r2SCAN+SOC gives Ta substituting for Zr in Zr2Pd9Ga [P4/mmm] (1 in 4) (remark: doubtful: it includes the strain energy of another functional's geometry) a substitution energy E$_{sub}$ of 1.36 eV. HSE12s predicts that the (11-20) surface of TaTi2O6 [P-31m] (7.4 Å film) has a net magnetization of 0.11 μB per atom. GGA-PBEsol gives In$_{6}$Ga$_{2}$Te$_{6}$SeS [P1] a density of 6.692 g/cm³, a mean NN distance of 2.875 angstrom, a lattice constant a of 7.301 angstrom, a b lattice parameter of 8.381 angstrom, a unit-cell parameter c of 8.410 angstrom and a Se–neighbour distance averaged over the 6 closest atoms of 2.885 angstrom. GGA-PBEsol gives the In$_{2}$Ga$_{2}$P$_{3}$As(010) surface [Cm] (10.1 Å film) a CBM depth below vacuum of 3.94 eV. r2SCAN+SOC predicts that the V$_{Ca}^{0}$ defect in CaPt$_{3}$P [C2/m] (30-atom cell, from the pure elements) (remark: doubtful: it includes the strain energy of another functional's geometry) has an E$_{f}$ of 4.00 eV. r²SCAN gives MoMnFeGa [F$\bar{4}$3m] a lowest optical-branch frequency at the BZ center (negative for an imaginary mode) of 174.8 cm^-1. GGA-PBEsol gives the YNiCu(100) surface [Pmma] (10.0 Å film) a WF of 3.74 eV. HSE predicts that the F$_{O}$ defect in Fe$_{2}$O$_{3}$ [R$\bar{3}$c] (4.17% F) (remark: doubtful: the cells may be in different spin or electronic states, so their differences needn't come from the stated change) has a total magnetization of the cell of 79 μ_B.